Calculated properties

Crystal & Space group & System & Method & Remark & Result \\
\hline
MoPt2 & Immm & structure optimized with r2SCAN, axes chosen so that c > b > a & r2SCAN+SOC + Boltzmann transport with a constant mean free path & the same calculation in r2SCAN missed its lab check; the lattice has imaginary phonons at 295 K in one or more functionals; so anisotropic that a polycrystal's value can lie far from the mean & apparent carrier density from the size of the mean Hall coefficient at 295 K 5.50 ×10²² cm⁻³; Hall mobility at 295 K per nm of mean free path 1.27 cm²/(V s) \\
amorphous WO3 with an OH density of 4.1 nm⁻², as a model of native W oxide & - & reaction butanal → C4H7O* + H* (by C-H scission), A = 1.46 nm² per cell & r2SCAN+rVV10 & an unconfirmed saddle; its electronic state is in doubt; one patch of a glass that a learned potential made & lower bound on the transition state's imaginary frequency 147 cm-1 \\
cubic Y2O3 & - & Ge_Y, lattice site of multiplicity 8 and Wyckoff letter a, bonded to 6 O, bond lengths averaging 2.28 Å & DD-RSH-CAM & - & distance from the Ge atom to its nearest neighbour, O (charge +1) 1.97 Å; displacement of the Ge atom from the lattice site (charge +1) 0.00 Å; distance from the Ge atom to its nearest neighbour, O (charge -1) 1.92 Å; displacement of the Ge atom from the lattice site (charge -1) 0.44 Å \\
H_i near the interfaces of the HfO2/SiO2/Si(001) stack & - & d = 0.7 Å into Si from interface 1, upper SiO2/Si(001) face, 2-fold Si coordination for q = +1, 1-fold for q = -1 & HSE06 & one site in one model; shallow levels aren't counted & stable charge with the Fermi level at the VBM of Si 1 e; stable charge with the Fermi level at the CBM of Si -1 e \\
rhombohedral-stacked MoS2 bilayer in the AbA BcB configuration & - & anion sites in capitals, lowest plane first, at a biaxial strain of +1% & LDA & not checked against measurements & interlayer spacing between the facing atomic planes 2.870 Å; electrostatic potential step (vacuum above minus below) -89.1 mV; interlayer shear mode of rigid layers 26.3 cm-1; interlayer breathing mode of rigid layers 38.5 cm-1; splitting of the top two valence bands at K 99 meV; mean electrostatic potential at the upper layer's atoms minus the lower's -86.7 mV \\
Pt2Si & I4/mmm & Si_i & RPBE & not checked against measurements & effective formation energy (stoichiometric crystal at 300 °C) 2.77 eV \\
AlN & - & P_N, charge +3, spin 1/2, about C1 symmetry, nucleus: Al with 3 N at 1.83 to 1.86 Å and 1 P at 2.49 Å, 2.49 Å from the atom with the most spin & PBEsol on HSE06 geometries & a lower, rearranged state exists & quadrupole coupling eQVzz/h of ²⁷Al 19.2 MHz; net spin on the atom (in its Voronoi cell) 0.050 electrons \\
gaseous Zr(OMe)4(OH2) & - & name: aquatetramethoxozirconium & ωB97M-V//ωB97X-D3(BJ) & - & change in the cation's energy on relaxing from the neutral's geometry -1.21 eV \\
rutile GeO2 & P4_2/mnm & Mo_Ge & G0W0 from r2SCAN + r2SCAN relaxation energies & less sure for a partly filled d or f shell; the host's gap may be too narrow; not converged with the cell's size; not checked against measurements & transition level above valence band (+2/+1) 1.05 eV \\
non-crystalline In-Zn oxide of metal composition In:Zn = 1:1 & - & O atom (neighbours Zn at 1.93 Å (which has 5 O), In at 1.99 Å (5 O), In at 2.11 Å (6 O)), quenched, defect-free, sample ID 3, 1 eV broadening applied, energy calibrant: measured ZnO peak & r2SCAN with a full core hole & not checked against measurements; a learned potential made the glass & peak cross-section of the O K-edge absorption (1st of 4 peaks) 0.76 Mb; peak cross-section of the O K-edge absorption (2nd of 4 peaks) 0.81 Mb; peak cross-section of the O K-edge absorption (3rd of 4 peaks) 0.56 Mb; peak cross-section of the O K-edge absorption (4th of 4 peaks) 0.40 Mb \\
decomposition of adsorbed CCCHCHCCC to adsorbed CCHCHCC and adsorbed C2 on the Mo(110) surface & - & - & rev-vdW-DF2 & the saddle has no imaginary mode on a rigid slab & C-C distance in the transition state (breaking bond) 2.22 Å; net Bader charge on the adsorbate in the transition state -3.19 e; zero-point correction to the forward barrier -0.05 eV \\
F_S in free-standing monolayer 1T-SnS2 & - & - & HSE06 & such sites, shapes and spins missed their lab check & net spin moment (charge +1) 0.0 μB; distance from the F atom to its nearest neighbour, Sn (charge +1) 2.35 Å; Bader charge of the F atom (charge +1) -0.82 e; net spin moment (charge 0) 1 μB; distance from the F atom to its nearest neighbour, Sn (charge 0) 2.23 Å; Bader charge of the F atom (charge 0) -0.81 e \\
CoSi2 & Fm-3m & Ag_Co & r2SCAN + defect scattering theory & not checked against measurements & residual resistivity in the dilute limit 5.59 μΩ cm per at.% \\
non-crystalline Si3N4 with 4.3 surface NH2 and 4.3 surface NH per square nanometer & - & reaction ethanedithiol → C2H5S2* + H* (by S-H scission, opening one of the surface's Si-N bonds; ethanedithiol = 1,2-ethanedithiol), A = 1.16 nm², P = 10 Pa & transition-state theory on optB88-vdW//r2SCAN+rVV10 & r2SCAN+rVV10 missed its lab check on sticking probabilities; a lower path may exist; its edge-sharing tetrahedra may be unusually reactive; one patch of a glass that a learned potential made; the product can fall back, so it assumes a further step that takes 1 s; the slab has a lower form; with estimated vibrations & log10 of the net rate per site in s⁻¹, ignoring competing reactions (150 °C) -6.1; log10 of the net rate per site in s⁻¹, ignoring competing reactions (250 °C) -7.7; log10 of the net rate per site in s⁻¹, ignoring competing reactions (350 °C) -8.8; log10 of the net rate per site in s⁻¹, ignoring competing reactions (450 °C) -9.6 \\
non-crystalline In-Zn oxide of metal composition In:Zn = 1:2 & - & O atom (neighbours Zn at 1.89 Å (which has 2 O), Zn at 2.00 Å (4 O), Zn at 2.00 Å (4 O), Zn at 2.02 Å (4 O); 3.13 Å from the defect) at an O vacancy (charge +1; the missing O was bonded to 1 In and 3 Zn; nearest metals Zn at 1.9 Å, Zn at 2.5 Å, In at 2.5 Å, Zn at 2.7 Å and Zn at 3.0 Å) & r2SCAN & a learned potential made the glass; this form is never the stable one in HSE06 & net s spin on the atom (in its PAW sphere) 0.004 electrons; net p spin on the atom (in its PAW sphere) 0.049 electrons \\
non-crystalline Ga-Zn oxide of metal composition Ga:Zn = 5:1 & - & Ga atom (bonded to 4 O; to 5 O without the defect; 3.82 Å from the defect) at interstitial H (charge -1; as H on metal; nearest metals Ga at 1.5 Å, Ga at 1.8 Å, Ga at 3.0 Å, Ga at 3.1 Å and Ga at 3.2 Å) & HSE06 on r2SCAN geometries & such values missed their lab check; a learned potential made the glass; usually not the lowest form at this charge & quadrupole coupling C_Q of ⁷¹Ga 15.4 MHz \\
low-density a-InGaZnO4 model with ρ = 4.75 g·cm⁻³ & - & O atom (bonded to 1 In and 2 Ga at 1.89 to 2.22 Å), melt-quench model no. 4, without defects & LAK on r2SCAN geometries & such values missed their lab check; a learned potential made the glass & quadrupole coupling C_Q of ¹⁷O 4.49 MHz \\
bare Ru(0001) slab & - & surface Ru atom (bonded to H and 9 Ru; level with the adsorbate-free surface's top heavy atom; one of 3 alike) beside adsorbed atomic H, surface coverage 0.99 nm⁻² & r2SCAN+rVV10 & - & bond length Ru-H 1.89 Å; shortest bond length Ru-Ru 2.59 Å; longest bond length Ru-Ru 2.73 Å \\
Pt_4 cluster on the bare TiN(111) surface with Ti as the outermost layer & - & lowest-energy 3D or upright configuration & PBEsol & includes a change of the slab's own moment; the slab's magnetism may be an artefact & shortest Pt-Pt distance within the cluster 2.63 Å; shortest distance to a surface Ti atom 2.50 Å; net Bader charge on the cluster -3.13 e; net Hirshfeld spin moment on the cluster 0.0 μB; adhesion energy against the free cluster frozen in this shape (positive if bound) 15.58 eV \\
Si32P4O74 supercell representing PSG with Si/P = 8 & - & one triplet O2 molecule, transition-state geometry, bottleneck of one simulation cell, centered 2.11 Å from the nearest atom of the unperturbed host, shortest guest–host contact 2.49 Å (O···O) & r2SCAN+rVV10 & the glass is a bond-switching model; the search can miss sites where the gas takes an electron or reacts & harmonic wavenumber of the guest with the glass held still (highest mode) 1630 cm-1; harmonic wavenumber of the guest with the glass held still (2nd highest mode) 260 cm-1; harmonic wavenumber of the guest with the glass held still (3rd highest mode) 240 cm-1; harmonic wavenumber of the guest with the glass held still (4th highest mode) 130 cm-1; harmonic wavenumber of the guest with the glass held still (5th highest mode) 80 cm-1 \\
aqueous conversion of [VO(O2)(H2O)4]⁺ (distorted pentagonal bipyramidal, singlet, ligand bound by 2 O) to [VO(O2)(H2O)3]⁺ (pentagonal pyramidal, singlet, ligand bound by 2 O) & - & balanced by liquid water; ligand, in any protonation state: peroxide & PBE0-D3(BJ)/SMD//B3LYP-D4 with no outer waters & not checked against measurements & standard Gibbs energy change at 25 °C 14.5 kJ/mol \\
wurtzite AlN with Li on 2.08% of the cation sites and Hf on 4.17% of the cation sites & - & stress-free, one quasi-random Al45Hf2LiN48 cell & r2SCAN+rVV10 & this method missed its lab check & optical permittivity perpendicular to c 4.34; optical permittivity along c 4.55 \\
TaN & P-6m2 & freestanding [0001]-oriented nanowire, 1.07 nm in diameter,, 24 atoms/cell, cell formula Ta12N12 & r2SCAN & not checked against measurements; magnetic here, unlike the bulk, perhaps spuriously & excess energy over the bulk crystal (0 K) 0.707 eV/atom; excess energy per nominal surface area (0 K) 2.81 J/m² \\
dissociation of NbF2Cl⁻ into NbFCl and F⁻ in the gas phase & - & - & ωB97M-V//ωB97X-D3(BJ) & not checked against measurements; a ground state's spin is unsure & dissociation energy at 0 K 3.88 eV \\
α-Al2O3 & R-3c & O_i, charge +1, spin 1/2, about C1 symmetry, nucleus: Al with 6 O at 1.81 to 1.98 Å, 2.44 Å from the atom with the most spin & DD-PBE0 on HSE06 geometries & the isotropic part lacks core polarization & isotropic ²⁷Al hyperfine coupling a 5.05 MHz; axial ²⁷Al hyperfine coupling b (A∥ = a + 2b) 1.62 MHz \\
diamond (C) & - & S_C, lowest-energy configuration for each charge state & HSE06 & - & relaxation volume (charge 0) 8.2 Å³; slope of the formation energy with tensile biaxial strain in the (001) plane (charge 0, minimum over orientations) -731 meV/%; slope of the formation energy with tensile biaxial strain in the (001) plane (charge 0, maximum over orientations) -272 meV/%; slope of the formation energy with tensile strain under uniaxial stress along [110] (charge 0, minimum over orientations) -594 meV/%; slope of the formation energy with tensile strain under uniaxial stress along [110] (charge 0, maximum over orientations) -130 meV/% \\
elementary step SiHN(CH3)2* → SiN(CH3)2* + H* on the Si-terminated (210) surface of HfSi (cell with b < c < a) & - & - & r2SCAN+rVV10//rev-vdW-DF2 & not checked against measurements & reaction energy (each species adsorbed separately) 0.31 eV \\
amorphous TiO2 with 4.1 OH per nm² & - & H2O adsorbed on a full inhibitor layer of butylphosphonic acid (bound by BuPO3H2 + OH* → PC4H10O3* + H2O; 3.4 per nm²), 1.46 nm² cell, gas at 10 Pa & transition-state theory on ωB97M-V//r2SCAN+rVV10 & r2SCAN+rVV10 missed its lab check on layers' densities and losses; one patch of a glass that a learned potential made & log10 of the equilibrium fractional coverage by the intact molecule, ignoring reactions (250 °C) -6.5 \\
the first intermediate in the aqueous cleavage of the Ge-Ge bond of Ge(GeH3)(OH)2-GeH3 (a cluster model of germanium) by F⁻ with NH4⁺ & - & 3 further explicit waters, etchant at 1 mol/L, its parts already together, associative path; at this point: adduct & B3LYP-D4/C-PCM & - & Ge-Ge distance (bond to the leaving group) 2.439 Å; Ge-F distance (new bond) 2.184 Å; angle between the new bond and the bond to the leaving group 84 degrees \\
single Ga atom on freestanding 1H-phase MoSe2 monolayer with both Se atoms removed from each of two neighbouring columns & - & transition state for permeation through the layer & r2SCAN+rVV10 & - & distance from the sheet's mid-plane 0.00 Å; Bader charge of Ga 0.32 e; Hirshfeld moment of Ga 0.08 μB; net spin moment 1 μB; shortest Ga-Mo distance 2.38 Å; deformation energy of the sheet 0.52 eV \\
rhombohedral AlF3 & - & Be_Al, Δμ_i = 0 for all elements, relative to the elemental phases & r2SCAN with HSE06 band edges & not checked against measurements & formation energy with Fermi level in mid gap 3.93 eV; most stable charge with Fermi level in mid gap -1 e \\
gas-phase reaction ZrCp2Me2 + HF → ZrCp2MeF + CH4 & - & - & CCSD(T)//PBE0-D3(BJ) & not checked against measurements; the reactants first form a complex; the barrier from the reactants' complex may be much higher & activation enthalpy at 298 K (one step, from separated reactants) -2.5 kJ/mol \\